First-principles data

- TlFeW2O8 (No. 164): r2SCAN+U average electron effective mass 3.90 m_0